{"formula": "peroxide O-O bond arising from self-trapping of holes (net charge +2) in InGaZnO4 glass cooled at 270 K ps⁻¹", "case": "mean over sites at the top of the valence band", "xc": "HISS", "remark": "a learned potential made the glass; not checked against measurements, and a related check on crystals missed", "(2+/0) level's depth below the conduction band minimum [eV]": 2.25, "(2+/0) level relative to the valence band maximum [eV]": 1.14}
{"formula": "α-quartz silica", "sg": "P3221", "case": "Ag_{i} defect, charge 0, spin 1/2, about C2 symmetry, nucleus: Ag with 4 O at 2.36 to 2.58 Å and 1 Si at 2.46 Å, part of the defect and with the most spin", "xc": "DD-PBE0 on HSE06 geometries", "remark": "transition-metal guests' couplings missed their lab check; this charge is never the stable one; the orbital term is left out, and may be large", "b(¹⁰⁷Ag) (A∥ = a + 2b) [MHz]": -8.99}